CaCuGe2 [Cmcm] was studied in r2SCAN, where its field gradient Vzz (Ca) equals -1.07 ×10²¹ V/m², its field gradient's asymmetry (Ca) equals 0.81, its quadrupole coupling size (Ca) equals 1.05 MHz, its highest NQR line (Ca) equals 0.210 MHz, its field gradient Vzz (Cu) equals -2.28 ×10²¹ V/m² and its field gradient's asymmetry (Cu) equals 0.34.